According to LAK, rhombohedral TiZr$_2$HfN$_4$ [No. 160] has a DOS within ~0.4 eV of E$_F$ of 0.350 states/eV per atom. According to DFT-PBE, a neutral B$_{\mathrm{i}}$ center in rock-salt hafnium monocarbide (32-atom host supercell) has a DOS within ~0.4 eV of E$_F$ of 0.186 states/eV per atom. At the DFT-PBEsol level, Pd substituting for Rh in RhCoAl2 [P4/mmm] (12.5% Pd) shows a DOS within ~0.4 eV of E$_F$ of 0.405 states/eV per atom, a spin polarisation near the Fermi level of 12.82 %, a net spin magnetisation per cell of 2.195 μ_B and a maximum local spin moment of 0.396 μ_B. At the DFT-PBE level, a neutral V$_{\mathrm{Se}}$ center (site 2 of 2) in trigonal Nb$_2$S$_3$Se [No. 156] (36-atom host supercell) (remark: doubtful) shows a DOS within ~0.4 eV of E$_F$ of 0.635 states/eV per atom. At the DFT-PBEsol level, a Mn$_{\mathrm{Ti}}$ center in rock-salt titanium mononitride [No. 225] (substituted fraction x = 1/16) shows a DOS within ~0.4 eV of E$_F$ of 0.451 states/eV per atom, a spin polarisation near the Fermi level of 10.70 %, a net spin magnetisation per cell of 3.701 μ_B and a maximum local spin moment of 2.990 μ_B. At the DFT (r2SCAN) level, B substituting for C (site 3 of 4) in Si5C4Ge [Cm] (1 in 12) shows a DOS within ~0.4 eV of E$_F$ of 0.047 states/eV per atom. According to DFT-PBE, a Ge$_{\mathrm{Al}}$ center (next to 6 Al, 3 Nb and 3 Ti) in trigonal Al$_2$Nb$_3$TiC$_2$ [No. 156] (substituted fraction x = 1/8) has a DOS within ~0.4 eV of E$_F$ of 0.358 states/eV per atom. At the DFT (r2SCAN) level, a Ge$_{\mathrm{Sn}}$ center in rhombohedral manganese metastannate (MnSnO$_3$) [No. 161] (substituted fraction x = 1/8) (remark: doubtful) shows a DOS within ~0.4 eV of E$_F$ of 0.035 states/eV per atom.